Simulation summary

r²SCAN+rVV10 gives a lone Ru adatom on the Ti-alloyed Cu(111) surface, with Ti in 25% of top-layer sites (remark: the added element's arrangement is assumed) a shortest interatomic distance to Cu at the top of the lowest hopping barrier of 2.34 Å, a hTS of the easiest hop (zero at the clean surface's outermost atom) of 1.52 Å, a Bader partial charge at the lowest-barrier hop's transition state of -0.59 e and a size of the adatom's Hirshfeld spin moment at the activated state of the easiest hop of 1.31 μ_B.
r²SCAN with a full core hole predicts that an O atom (neighbours Ga at 1.85 Å (which has 5 O), Ga at 2.04 Å (5 O), Zn at 2.05 Å (5 O), In at 2.15 Å (6 O)) in amorphous InGaZnO_x (In/Ga/Zn molar ratio 3/2/1) (quenched, defect-free, sample ID 4, 1 eV broadening applied, energy calibrant: measured ZnO peak) (remark: such values missed their lab check; a learned potential made the glass) has an O K-edge absorption onset at a cross section of 0.25 Mb of 532.67 eV, a spectral centroid Ec of the oxygen K-edge absorption in the range 528 to 548 eV of 538.82 eV, a 1st peak energy in O K-XANES (of 3 peaks) of 535.1 eV, an energy position of oxygen K-edge XANES peak 2 of 3 of 537.7 eV and an O K-edge absorption peak energy (3rd of 3 peaks) of 540.0 eV.